Simulation summary

Crystal  Space group  System  Method  Remark  Formation energy (charge +3, Fermi level at VBM) [eV]  Formation energy (charge +2, Fermi level at VBM) [eV]  Formation energy (charge +1, Fermi level at VBM) [eV]  Formation energy (charge 0, Fermi level at VBM) [eV]  Formation energy (charge -1, Fermi level at VBM) [eV]  Formation energy (charge -2, Fermi level at VBM) [eV]
ZrO2  Pca21  Re on Zr's site, in the growth that favours it most, with chemical potentials relative to the elements of 0 eV for Re and -6.26 eV for Zr  r2SCAN with HSE06 band edges  not checked against measurements  -5.33  -3.62  -1.63  1.48  5.65  10.23